Task: estimate the r2SCAN on r2SCAN+rVV10 geometries result for the reaction Si-O + HCl → Si-Cl + H-O of one molecule with one Si-O bond in porous carbon-doped oxide (SiCOH) with a methyl-to-silicon ratio of 2:3 (Si27C18O45H54 supercell) (mean value for 3 representative bonds) (remark: the same calculation in r2SCAN+rVV10 missed its lab check on reaction energies; the glass is a bond-switching model).
Answer: ΔEr with respect to the isolated gas molecule and the empty glass host (exothermic if < 0) 0.65 eV